Compound  Symmetry  Case  Method  DD-RSH-CAM ionization potential [eV]  Electron affinity χ calculated with DD-RSH-CAM [eV]
Li2PdCl6  No. 2  (001)-oriented surface  DD-RSH-CAM, with the vacuum from r2SCAN+rVV10  9.54  5.75